## β-Ga$_2$O$_3$ in C2/m, #12, substitutional Li impurity at the Ga site, defect charge +1, Ga site with coordination number 4, local symmetry Cs
r²SCAN results
remark: the ground state's spin is unsure
⟨d(Li–O)⟩ over 3 O neighbors of the defect Li: 1.877 angstrom
net μ$_{spin}$: 3 μ_B